[PBE] Ge5B2O7Te6 (P1): net moment = 0.00 μB/atom